## Ti3Cr3S (space group Cm)
PBE results
DOS within ~0.2 eV of E_F: 0.745 states/eV per atom

## TaSiC2 (space group R3m)
PBE results
DOS within ~0.2 eV of E_F: 0.391 states/eV per atom
avg. Fermi velocity v_F: 3.644 10⁵ m/s

## Fe3CoPdNi (space group Amm2), (010) surface, 7.3 Å film
PBEsol results
DOS within ~0.2 eV of E_F: 1.034 states/eV per atom
DOS spin polarization near E_F: -69.74 %
maximum site-projected spin moment: 2.936 μB

## C14 HfAl₂, (10-10) facet, 9.1 Å thick
r²SCAN+D3(BJ) results
DOS within ~0.2 eV of E_F: 0.407 states/eV per atom

## PdPtSbSn (space group P3m1, trigonal), (11-20) facet, 8.2 Å thick
PBEsol results
DOS within ~0.2 eV of E_F: 0.565 states/eV per atom

## MoFePt₂ (space group P4/mmm, tetragonal), (110) facet, 7.7 Å thick
PBE results
DOS within ~0.2 eV of E_F: 0.830 states/eV per atom
maximum site-projected spin moment: 3.102 μB

## AuPdSn2 (space group P-3m1)
PBE results
DOS within ~0.2 eV of E_F: 0.364 states/eV per atom
avg. Fermi velocity v_F: 9.341 10⁵ m/s

## PtPdGeSi (space group Pmn21)
optB88-vdW results
DOS within ~0.2 eV of E_F: 0.253 states/eV per atom